{"formula": "MgPt5Ag2", "sg": "I4/mmm", "xc": "r2SCAN", "imaginary part of the interband dielectric function at 0.5 eV": 84, "imaginary part of the interband dielectric function at 0.75 eV": 71, "imaginary part of the interband dielectric function at 1 eV": 55, "imaginary part of the interband dielectric function at 1.25 eV": 47, "imaginary part of the interband dielectric function at 1.5 eV": 35, "imaginary part of the interband dielectric function at 2 eV": 25}
{"formula": "TaRuAs", "sg": "Pnma", "xc": "r2SCAN", "imaginary part of the interband dielectric function at 3 eV": 22, "imaginary part of the interband dielectric function at 5 eV": 9.9}